[r²SCAN+D3] xenotime YPO4 (I41/amd) (remark: the highest polar mode's): zone-centre transverse optical phonon frequency = 1064 1/cm
[PBEsol, harmonic, on the crystal relaxed again in that] rocksalt indium monotelluride: zone-centre transverse optical phonon frequency = 89.2 1/cm
[revTPSS] rocksalt sodium fluoride (Fm-3m): zone-centre transverse optical phonon frequency = 232 1/cm; vs experiment: zone-centre TO phonon 239 cm⁻¹ (table mostly at 300 K)
[r²SCANh] zirconium trisulfide (P21/m) (remark: the highest polar mode's): zone-centre transverse optical phonon frequency = 551 1/cm